r²SCAN on HSE06 geometries run on 4H-CSi, W interstitial, 4H polytype, charge +1, spin 1/2, about C3v symmetry, nucleus: Si with 4 C at 1.86 to 1.89 Å, 4.93 Å from the atom with the most spin, mean of 3 alike finished: net spin on the atom (in its Voronoi cell) = 0.003 electrons
r²SCAN+rVV10 on rescaled PBEsol geometries run on Ru (P63/mmc, no. 194), Mo impurity on the (0001) surface, unreconstructed, with the B step (close-packed, with a triangular microfacet), on the vicinal (01-19) surface with terraces 10.5 Å wide on average, between A and B steps in turn, one Mo per 8.1 Å of step, relative to Mo in place of a top-layer Ru atom in the terrace's middle (remark: not checked against measurements) finished: site energy (in place of a step-edge Ru atom) = 0.03 eV, site energy (in place of a top-layer Ru atom at the step's foot) = -0.17 eV, site energy (attached to the step as an adatom, with the extra Ru atom at the bulk's energy) = 0.67 eV, site energy (as an adatom on the terrace, with the extra Ru atom at the bulk's energy) = 1.45 eV
r²SCAN ΔSCF run on alpha-Al2O3, O–Ga defect pair (O_i–Ga_Al), charge -2, atom: Ga with 7 O at 1.89 to 2.33 Å, part of the defect (remark: such values missed their lab check, which had only other elements) finished: core-level Ga 2p binding-energy shift (relative to Ga on Al's site at charge 0) = -0.73 eV, initial-state part of the Ga 2p shift (relative to Ga on Al's site at charge 0) = -0.64 eV, final-state (screening) part of the Ga 2p shift (relative to Ga on Al's site at charge 0) = -0.09 eV
RPBE run on Mn transport along the Σ9 (221) symmetric [1-10]-tilt grain boundary in face-centered cubic Cu (remark: the same calculation in r2SCAN missed its lab check; may depend on the cell's width) finished: migration barrier of the Mn interstitial or interstitialcy (along [1-10]) = 0.43 eV, migration barrier of the Mn interstitial or interstitialcy (along [11-4]) = 0.74 eV
r²SCAN + T-matrix and Boltzmann transport run on wurtzite BeO, F incorporated on the O sublattice, charge +1, no free-carrier scattering, 1e20 defects/cm³ (remark: this method missed its lab check on dopants that give free carriers; the defect's scattering is probably a little low) finished: mean phonon-defect scattering rate (3 THz) = 0.21 ns⁻¹, mean phonon-defect scattering rate (4 THz) = 0.75 ns⁻¹, mean phonon-defect scattering rate (6 THz) = 9.9 ns⁻¹, mean phonon-defect scattering rate (8 THz) = 48 ns⁻¹, mean phonon-defect scattering rate (12 THz) = 58 ns⁻¹, mean phonon-defect scattering rate (16 THz) = 46 ns⁻¹
ωB97M-V//ωB97X-D3(BJ) run on neutral loss of CF3 on electron ionization of gas-phase CF3OCHF2 (giving rearranged CHF2O⁺ + 2e⁻), parent molecule: difluoromethyl trifluoromethyl ether finished: thermochemical threshold energy at 0 K = 11.77 eV
transition-state theory on PBE0-D3(BJ) run on the gas-phase reaction InEt3 + H2O → InEt2(OH) + C2H6 (remark: not checked against measurements; the barrier from the reactants' complex may be much higher) finished: log10 of the rate per molecule in s⁻¹ under 100 Pa of the co-reactant (200 °C) = -1.0, log10 of the rate per molecule in s⁻¹ under 100 Pa of the co-reactant (300 °C) = -0.4, log10 of the rate per molecule in s⁻¹ under 100 Pa of the co-reactant (400 °C) = 0.1
PBE0-D3(BJ)/SMD//B3LYP-D4 with no outer waters and a literature proton hydration energy run on protolytic equilibrium [RuO(O2)(OH)2(H2O)] ⇌ [RuO(O2)(OH)3]⁻ + H⁺ in aqueous medium, ligand, in any protonation state: peroxide (remark: the same calculation in ωB97M-V/SMD missed its lab check; the method's mean absolute error on like measurements is 4.1 log units; a ligand is largely a radical, so the oxidation state is only formal) finished: pKa at 25 °C = 3.2
r²SCAN with spin–orbit coupling run on SrHg3 (P63/mmc), r2SCAN structure finished: product ρλ of resistivity and mean free path (constant mean free path, along a) = 18.7 ×10⁻¹⁶ Ω m², product ρλ of resistivity and mean free path (constant mean free path, along c) = 16.7 ×10⁻¹⁶ Ω m², product ρλ of resistivity and mean free path (constant mean free path, from the conductivity's mean over directions) = 18.0 ×10⁻¹⁶ Ω m²
RPBE + transition-state theory with r²SCAN vibrations run on Al3Ni5 (Cmmm, no. 65), Ni self-interstitial, with the a axis shorter than b (remark: the same calculation in r2SCAN missed its lab check on diffusion in compounds) finished: log10 of the defect's own diffusion coefficient in cm²/s at 300 °C (along b) = -5.6
r²SCAN+rVV10 run on originally pristine wurtzite-type ZnO(10-10) surface carrying 17.9 H adatoms per nm², 1.34 nm² cell (remark: a rebuilt layer, which a real surface needn't reach; from a provisional projection) finished: mean ICOHP of the intact back bonds to O before the modification (lifted surface Zn bonded to 2 H of the added atoms) = -2.20 eV, mean ICOHP of the intact back bonds to O after the modification (lifted surface Zn bonded to 2 H of the added atoms) = -2.09 eV
B2GP-PLYP-D3(BJ)//ωB97X-D3(BJ) run on gas-phase dissociative ionization e⁻ + LaHEt2 → LaEt2 + H⁺ + 2 e⁻ (remark: not checked against measurements) finished: thermochemical threshold energy at 0 K = 16.47 eV